Computed values

DFT-PBE run on cubic SrAg (Pm-3m) finished: formation energy = -0.27 eV/atom
DFT-r2SCAN run on monoclinic Mg2TaN3 (C2/c) finished: formation energy = -1.32 eV/atom
r²SCAN+rVV10 run on orthorhombic Cs2AgBi (Cmcm) finished: formation energy = -0.43 eV/atom
DFT-r2SCAN run on RhPt (P4/mmm) finished: formation energy = -0.02 eV/atom
DFT-r2SCAN run on rhombohedral CdHfF6 (R-3) finished: formation energy = -3.46 eV/atom
DFT-r2SCAN run on hexagonal KNbTeS (P6_3mc) finished: formation energy = -1.04 eV/atom
r²SCAN+rVV10 run on orthorhombic CsTlBr2 (Amm2) finished: formation energy = -1.47 eV/atom
DFT-r2SCAN run on Y3Sc2In3 (P63/mcm) finished: formation energy = -0.53 eV/atom
DFT-r2SCAN run on MgBi (P4/nmm) finished: formation energy = -0.07 eV/atom
DFT-HSE06 run on rhombohedral Ba2B3S6Br (R-3c) finished: formation energy = -1.26 eV/atom
DFT-r2SCAN run on orthorhombic Ta2Co2NiGe (Cmcm) finished: formation energy = -0.27 eV/atom
DFT-r2SCAN run on tetragonal LaRu2Ga2B (P4/mmm) finished: formation energy = -0.68 eV/atom